First-principles data

Q: What does hybrid DFT (HSE06) give for O interstitial near the amorphous HfO2/amorphous In2O3 interface (interface 2, depth 5.0 Å into a-In2O3, CN(In) = 2 and CN(O) = 1 for charge +2, CN(In) = 3 for charge -2) (remark: one site in one model; the defect moves or rebonds away from this site)?
A: The net spin moment, q = 0 is 0.00 μB, the shortest interatomic distance from the O atom to a bonded neighbour, In, charge state 0 is 2.130 Å and the net atomic charge on the O atom from IAO population analysis, charge state 0 is -0.82 e.

Task: estimate the r2SCAN ΔSCF on HSE06+D3(BJ) geometries result for a Si atom (bonded to 3 O at 1.59 to 1.60 Å and 1 S at 2.33 Å; 2.6 Å from the defect's centre; 1.4 Å into the amorphous SiO2 from the interface) at an O vacancy (charge +2; 1.8 Å into the amorphous SiO2 from the interface) in a stack of a-SiO2 on monolayer MoS2 (remark: atoms' shifts narrowly missed their lab check; one small model of the interface; includes a wider rearrangement of the stack; the frozen core made Si's shifts 12% too large in test molecules).
Answer: Si 2p BE shift (reference: mean peak position inside the amorphous SiO2, defect absent) 0.53 eV

Task: estimate the PBEsol on r2SCAN geometries result for an additional titanium atom in the amorphous Ta4N5 matrix (inserted into the largest voids, then relaxed, average over sites) (remark: not checked against measurements; a learned potential made the glass; an estimate, as the glass settled further at some sites).
Answer: solution energy relative to bulk Ti -1.83 eV

Q: What does LAK on r2SCAN geometries give for a Zn atom (bonded to 4 O at 1.95 to 2.11 Å) in amorphous In-Ga-Zn-O (In:Ga:Zn = 1:2:1) (defect-free quenched configuration #6) (remark: such values missed their lab check; a learned potential made the glass)?
A: The C_Q(⁶⁷Zn) is 26.2 MHz.

Task: estimate the r2SCAN+rVV10 result for the reaction N-ZrCl3* + NH3 + NH3 → N-ZrCl2(NH2)* + NH3·HCl (co-reactant's ligand exchange; following N-H* + ZrCl4 → N-ZrCl3* + HCl; the grafted Zr is bonded to one N and three NH2 of the surface) on β-Si3N4(0001) with 6.0 NH2 and 6.0 NH per nm² (1.50 nm² cell) (remark: this method missed its lab check on barriers).
Answer: forward reaction barrier from the adsorbed state 0.60 eV, energy of the transition state above the separated reactants -0.31 eV and barrier for the back reaction out of an intermediate 0.39 eV

Task: estimate the r2SCAN-D4//ωB97X-D3(BJ) result for the gas-phase ligand exchange WF6 + In(CH3)3 → W(CH3)F5 + In(CH3)2F (remark: not checked against measurements).
Answer: molar reaction enthalpy ΔrH at T = 298 K 56.1 kJ mol⁻¹

Q: What does LAK on r2SCAN geometries give for a Zn atom (bonded to 4 O; 3.92 Å from the defect) at interstitial H (charge -1; as H on metal; nearest metals In at 1.8 Å, Ga at 1.9 Å, Ga at 2.7 Å, Ga at 3.2 Å and In at 3.2 Å) in amorphous In-Ga-Zn-O (In:Ga:Zn = 2:1:1) (remark: such values missed their lab check; a learned potential made the glass; the structure isn't a minimum in HSE06; usually not the lowest form at this charge; includes a lasting rearrangement of the glass)?
A: The C_Q(⁶⁷Zn) is -22.2 MHz.

Q: What does hybrid DFT (HSE06) give for a cobalt-on-titanium substitution in tetragonal TiSrO3 [#140] (charge +1, spin 1, about C1 symmetry, nucleus: O with 1 Co at 1.85 Å, 1 Ti at 2.14 Å and 4 Sr at 2.69 to 2.76 Å, 1.85 Å from the atom with the most spin) (remark: a lower, rearranged state exists; some of the distortion may be the host's own)?
A: The smallest-magnitude principal value of the ¹⁷O hyperfine tensor is -12.7 MHz, the ¹⁷O HFC principal value Aii (second largest in magnitude) is -19.4 MHz, the ¹⁷O A-tensor eigenvalue of largest magnitude is 21.4 MHz and the core contribution to the ¹⁷O Fermi contact term is -9.50 MHz.

Q: What does DD-PBE0 on HSE06 geometries give for a complex of a magnesium-on-hafnium substitution and a tungsten-on-hafnium substitution in ordered Hf0.5Zr0.5O2 [#7] (polar orthorhombic phase, Hf and Zr in alternate (001) planes, charge -2, spin 1, about C1 symmetry, nucleus: O with 1 W at 2.09 Å, 2 Zr at 2.16 to 2.25 Å and 1 Hf at 2.24 Å, 2.09 Å from the atom with the most spin)?
A: The isotropic hyperfine interaction with the oxygen-17 nucleus is 1.33 MHz, the electron–nuclear dipolar coupling constant T for ¹⁷O (A∥ = A_iso + 2T) is 1.91 MHz and the Voronoi spin population of the atom is 0.062 electrons.

Task: estimate the r2SCAN+rVV10 result for 4H-SiC(0001), with one H on each top Si atom, after replacing 12.2 H per nm² by Br (0.98 nm² cell) (remark: a rebuilt layer, which a real surface needn't reach; on the hexagonally stacked one of this polytype's two terraces; this method missed its lab check on level shifts).
Answer: vacuum level offset between the modified and unmodified surfaces (modified minus unmodified), referenced to the bulk-like region of the slab 0.25 eV

Q: What does DFT (r2SCAN) give for migration of the palladium interstitial in cubic CoSi2 [#225] (remark: a structure wasn't relaxed in its final electronic state)?
A: The palladium Bader net charge in the minimum-energy state is -1.48 e, the magnetic moment of the palladium atom in the minimum-energy configuration is 0 μB, the ground-state relaxation volume is 11.0 Å^3 and the minimum Pd-Si distance in the ground state is 2.44 Å.

Task: estimate the binary-encounter-Bethe (BEB) theory on Hartree-Fock orbitals with an ωB97M-V threshold result for gaseous ScCp2(SiH3) (name: bis(cyclopentadienyl)(silyl)scandium) (remark: not checked against measurements).
Answer: total EI cross section (50 eV) 28.2 Å², total EI cross section (70 eV) 29.3 Å², total EI cross section (100 eV) 28.2 Å², total EI cross section (200 eV) 22.0 Å², total EI cross section (500 eV) 12.7 Å² and total EI cross section (1000 eV) 7.69 Å²

Task: estimate the DFT (r2SCAN) result for an O atom (bonded to 1 Ga and 2 Zn; 3.67 Å from the defect) at an O vacancy (charge +2; the missing O was bonded to 2 Ga and 1 Zn; nearest metals Ga at 1.9 Å, Zn at 2.2 Å, Zn at 3.3 Å, Zn at 3.5 Å and Zn at 3.5 Å) in non-crystalline Ga-Zn oxide of metal composition Ga:Zn = 1:5 (remark: not checked against measurements; a learned potential made the glass; includes a lasting rearrangement of the glass; without the cell's charged background, about 0.2 eV higher per unit of positive charge; with the core hole its sign may differ).
Answer: initial-state O 1s core-level binding energy shift relative to the O average in the defect-free film -0.20 eV and change in the atom's initial-state O 1s binding energy on introducing the defect -0.01 eV

Q: What does r2SCAN+rVV10//rev-vdW-DF2 give for Al(C2H5)3 adsorbed on Al/Cu-terminated θ-CuAl2(101) (remark: the same calculation in rev-vdW-DF2 missed its lab check on binding energies; some starts fell apart, so it may be short-lived)?
A: The harmonic ΔG_ads at 200 °C, 10 Pa is -0.01 eV, the harmonic ΔG_ads at 300 °C, 10 Pa is 0.27 eV and the harmonic ΔG_ads at 400 °C, 10 Pa is 0.54 eV.

Task: estimate the DFT (r2SCAN) result for an O atom (bonded to 4 Ga; 2.57 Å from the defect) at interstitial H (charge +1; as a hydroxyl; nearest metals Ga at 2.4 Å, Ga at 2.4 Å, Ga at 2.6 Å, Ga at 2.7 Å and Ga at 3.4 Å) in amorphous Ga2O3 (remark: not checked against measurements; a learned potential made the glass; without the cell's charged background, about 0.2 eV higher per unit of positive charge; with the core hole its sign may differ).
Answer: initial-state O 1s core-level binding energy shift relative to the O average in the defect-free film 1.63 eV and change in the atom's initial-state O 1s binding energy on introducing the defect 0.32 eV

Q: What does optB88-vdW//rev-vdW-DF2 give for adsorbed SiH3Cl on the Si-terminated (10-12) surface of NbSi2 at a preadsorbed Si coverage of 13.7 atoms nm⁻² (supercell area of 1.53 nm²) (remark: the same calculation in rev-vdW-DF2 missed its lab check on clean surfaces; the layer has a lower arrangement that the search missed)?
A: The E_ads (negative if bound) is -0.47 eV.

Q: What does ωB97M-V//ωB97X-D3(BJ) give for the reactant complex of the gas-phase protolysis WH2Cp2 + CH3CH(CH3)OH → WH(CH3CH(CH3)O)Cp2 + H2 (spin singlet) (remark: not checked against measurements)?
A: The enthalpy minus the summed enthalpies of the isolated reactants, all at 298 K is -32.9 kJ mol⁻¹.

Q: What does PBE0-D3(BJ)//ωB97X-D3(BJ) give for the gas-phase ion-pair formation e⁻ + ScCl3(PMe3) → ScCl2(PMe3)⁺ + Cl⁻ + e⁻ (remark: not checked against measurements)?
A: The thermochemical onset at 0 K is 7.57 eV.

Task: estimate the HSE06 ΔSCF on r2SCAN+rVV10 geometries result for a surface F atom (bonded to Hf; 0.5 Å below the adsorbate-free surface's top heavy atom; one of 2 alike) beside reacted SF4 (split into F3S (with no bond to the surface) and F (on Hf)) on monoclinic HfO2 (-111) surface after fluorination (18.3 × 10¹⁴ F atoms/cm²) (surface coverage 0.76 nm⁻²) (remark: its lab check passed, but had no case like this; the surface is metastable, as it has a lower form; other products may be lower).
Answer: BE(F 1s) relative to E_vac of the surface prior to adsorption (single-line experimental calibration) 691.23 eV

Task: estimate the RPBE on rescaled PBEsol geometries result for the (597) NiSi2 surface (fluorite structure, unreconstructed, vicinal to (111), terraces terminated by a complete Si-Ni-Si trilayer, second most stable edge termination in PBEsol at mid-range chemical potentials, lowest-coordinated atom 5-fold Si, Si excess of 1 per period relative to bulk plus terraces) (remark: not checked against measurements).
Answer: vacuum work function 4.58 eV

Q: What does rev-vdW-DF2 with HSE06 band edges give for Li on Sc's site in cubic Sc2O3 [Ia-3] (on the 8a site with 6 O neighbours at a mean 2.12 Å, with the pure elements as reservoirs) (remark: not checked against measurements)?
A: The E_form (EF at midgap) is 5.10 eV and the q minimizing the formation energy E_f(q) at EF = Eg/2 above the VBM is -2 e.

Q: What does LAK on r2SCAN geometries give for a Ga atom (bonded to 5 O; 3.50 Å from the defect) at interstitial H (charge -1; as H on metal; nearest metals Ga at 1.6 Å, In at 2.0 Å, In at 3.3 Å, Ga at 3.4 Å and Ga at 3.5 Å) in non-crystalline In-Ga oxide of metal composition In:Ga = 1:5 (remark: such values missed their lab check; a learned potential made the glass; usually not the lowest form at this charge)?
A: The C_Q(⁷¹Ga) is -10.9 MHz.

Task: estimate the ωB97M-V/SMD//B3LYP-D4 result for the second intermediate in the aqueous cleavage of the Ge-O bond of GeF3-OSi(OH)3 (a cluster model of a silicate of Ge) by HCl (3 further explicit waters, etchant at 1 mol/L, its parts already together, associative path; at this point: adduct).
Answer: Wiberg bond order (WBO) of the germanium–oxygen bond to the leaving group 0.60, partial charge on the central Ge from IAO population analysis 1.68 e, IAO charge on the leaving O -1.00 e and Wiberg bond order (WBO) of the new germanium–chlorine bond 0.70

Q: What does hybrid DFT (HSE06) give for O_i near the interfaces of ZrO2 with a SiO2 interlayer on Si(001) (2.3 Å into the amorphous SiO2 from interface 3, the second interface of SiO2 with ZrO2, bonded to 1 O + 1 Si at charge 0) (remark: one site in one model)?
A: The net spin moment, q = 0 is 0.00 μB, the shortest interatomic distance from the O atom to a bonded neighbor, O, charge state 0 is 1.427 Å and the net atomic charge on the O atom from IAO population analysis, charge state 0 is -0.48 e.

Q: What does HSE06-D3(BJ)//r2SCAN+rVV10 with a ωB97M-V cluster correction give for the etch step (*O)3SiF + HF(g) + NH3(g) → (*O)2SiF2 + *OH + NH3(g) (HF breaking the Si-O back bond, with NH3 as the proton's relay) on amorphous SiO2 with a free OH density of 1.4 nm⁻² (at the Si atom initially bonded to one F (1.58 Å) and three O (1.62, 1.64, 1.66 Å), 1.66 Å bond cleaved, 1.45 nm² surface cell) (remark: r2SCAN+rVV10 missed its lab check on barriers; a barrierless path may exist; a higher saddle may lie on the way; one patch of a glass that a learned potential made; one site of one small amorphous model; the saddle covers only a later part of the step; the surface is metastable, as it has a lower form)?
A: The activation energy Ea referenced to the path's starting point is 0.04 eV and the ΔETS vs. isolated reactants is -1.45 eV.

Task: estimate the r2SCAN+rVV10 result for the reaction Al-O + H2 → Al-H + H-O of one molecule with one Al-O bond in a-HfAl2O5 (lowest value found among bonds of this type) (remark: this method missed its lab check on reaction energies; a learned potential made the glass; the search is unsure in glasses with a metal; the attacked bond doesn't fully break).
Answer: energy of reaction from the separated gas molecule and glass, negative when energetically favored 0.62 eV

Task: estimate the DFT (PBEsol) result for F at the Ir(111)/TaN(0001) coincidence interface with N-terminated WC-type TaN (Γ = 1/1.02 atoms/nm², 16:13 interface supercell, twisted by 13.9°, TaN lattice strained 2.7% and 2.7%) (remark: the same calculation in r2SCAN missed its lab check; an idealized interface, with no sites tried inside the TaN; the fracture surfaces are metastable).
Answer: Rice-Wang ΔW_sep per solute, solute retained on the cleaved Ir surface (< 0 embrittling) -1.29 eV

Q: What does DD-r2SCAN give for C on Si's site next to S on Si's site in diamond cubic Si [Fd-3m] (net spin 1 μB at charge +1 and 0 μB at charge 0) (remark: such values missed their lab check)?
A: The relaxation energy in charge state +1, from the equilibrium geometry of charge state 0 is 0.11 eV, the Huang–Rhys factor S for relaxation in charge state +1 from the geometry of charge state 0 is 2.9, the effective mode energy in charge state +1, one-dimensional +1/0 configuration coordinate is 36 meV, the relaxation energy in charge state 0, from the equilibrium geometry of charge state +1 is 0.11 eV, the Huang–Rhys factor S for relaxation in charge state 0 from the geometry of charge state +1 is 2.9 and the effective mode energy in charge state 0, one-dimensional +1/0 configuration coordinate is 39 meV.

Q: What does hybrid DFT (HSE06) give for Cl added to a regular Si-Si bond near the nitridated SiO2/Si(001) interface (1.2 Å from interface 1 on the Si side) (remark: one site in one model; shallow levels aren't counted)?
A: The equilibrium trap charge state with EF at Ev of Si is 1 e and the q at EF = E_CBM of Si is -1 e.

Task: estimate the r2SCAN+rVV10//rev-vdW-DF2 result for CHNC(ads) → CH(ads) + CN(ads) on mixed-terminated (Al/Ru) RuAl(110) (remark: not checked against measurements; the slab's lower magnetic state isn't used).
Answer: surface reaction energy ΔE, each adsorbate in its own cell -1.20 eV

Task: estimate the PBEsol on rescaled r2SCAN geometries result for a free-standing 0.18 nm thick (100) film of Mo3Si [Pm-3n] (1 atomic layer, both faces Mo/Si-terminated) (remark: partly reconstructed from the ideal cut; functionals differ widely on its moments).
Answer: g(EF), electronic density of states per atom at the Fermi level 0.525 states/(eV atom)

Q: What does ωB97M-V/C-PCM//B3LYP-D4 give for the aqueous cleavage of the Si-O bond of Si(CF3)(OH)2-OSiH3 (a cluster model of a low-k film or a silane's monolayer) by HF with H3O⁺ (3 further explicit waters, etchant at 1 mol/L, its parts already together, associative path) (remark: this method missed its lab check)?
A: The Gibbs energy of activation at 25 °C taken as the largest increase from the reactants or any preceding minimum is 48.2 kJ mol⁻¹ and the log10 k (Eyring, per bond, k in s⁻¹, 25 °C, 1 M preassociated etchant) is 4.3.